Q: What does r2SCAN give for the (112) surface of SrFeO4 in I41/a?
A: The γ_surf is 0.88 J/m2.

Q: What does r2SCAN give for Li₂ZrTeO₆ (112̄6) in R3, #146?
A: The γ_surf is 1.43 J/m2.